Crystal, Case, Theory, Remark, Energy difference ΔE relative to the perovskite structure [meV per formula unit]
ilmenite polymorph of SmScO3, stress-free, r2SCAN+rVV10, not checked against measurements; the ilmenite-type cell's phonons weren't tested, 538.8
ilmenite polymorph of SrCeO3, stress-free, DFT-PBEsol, not checked against measurements; the ilmenite-type cell's phonons weren't tested, 128.4